Calculated properties

With LAK, we obtain for substitutional As on the Si site (next to 1 Mo, 5 Pt and 2 Si) in MoPt₂Si₃ (space group Pmc2₁) (1 in every 12 substituted) (remark: doubtful: it includes the strain energy of another functional's geometry) a ΔE_sub of 1.0 eV.